| crystal | symmetry | theory | calculated onset above band gap [eV] | onset of direct absorption at 10 per μm [eV] | direct absorption at 589 nm [per μm] | efficiency of an ideal solar cell 0.5 μm thick by direct absorption [%] |
|---|---|---|---|---|---|---|
| CdGa4Sb4Se | R3m | r2SCAN+rVV10 shifted to the HSE06 gap | 0.16 | 2.02 | 15 | 23.1 |